First-principles data

Compound, Space group, System, Method, Remark, Result
Ca-doped polar orthorhombic HfO2 (Pca2₁) with Ca on 3.12% of cation sites and charge-compensating vacancies on 1.56% of O sites, -, "(001) film, in-plane biaxial strain -1%, a single quasi-random Hf31CaO63 configuration", DFT (r2SCAN), not checked against measurements, lattice constant a 5.198 Å; lattice constant b 4.983 Å; lattice constant c 5.111 Å
monoclinic HfZrO4, P21, "indium-for-hafnium substitution, ordered alloy", hybrid DFT (HSE06), not checked against measurements, highest stable charge 1 e; lowest stable charge -1 e
"dimerized Si(100) (2×1) with a monolayer of Cl, one on each dimer atom", -, "In atom (in C2H6In; bonded to 2 C, and to Cl of the surface) of reacted InMe3 (split into C2H6ClIn (with Cl from the slab, with no bond to the surface) and CH3 (on Si)), adsorption density 0.85 nm⁻²", r²SCAN ΔSCF on r²SCAN+rVV10 geometries, "its lab check passed, but had no case like this; its calibration, in a metal, may not carry over; other products may be lower", "core-level In 3d5/2 binding energy (from the vacuum level of the adsorbate-free surface, calibrated to one measured line) 450.40 eV"
amorphous InGaZnO_x (In/Ga/Zn molar ratio 1/3/6), -, "O atom (bonded to 1 Ga and 2 Zn; 3.27 Å from the defect) at an O vacancy holding two H (charge 0; as two H on metals; the missing O was bonded to 1 Ga and 3 Zn; nearest metals Ga at 1.9 Å, Zn at 2.0 Å, Zn at 2.0 Å, Zn at 2.3 Å and Ga at 3.4 Å)", DFT (r2SCAN), "such values missed their lab check; a learned potential made the glass; the sign means little, as η is near 1", quadrupole coupling C_Q of ¹⁷O 4.62 MHz; field-gradient asymmetry η 0.91